Computed values

diffusion of the interstitial B along the coincidence interface of tetragonal MoSi2(110) with Ti-terminated TiN(111), matched at 4:9 surface cells, rotated by 0.1°, TiN strained by 0.9% and 0.6% by RPBE (remark: the same calculation in r2SCAN missed its lab check; an idealized interface) => segregation energy referenced to the identical defect in bulk MoSi$_2$ (negative values favor segregation) -1.48 eV